Simulation summary

1. alpha-CsPbI3 (space group Pm-3m): GW (G₀W₀@PBE) computed band gap 2.16 eV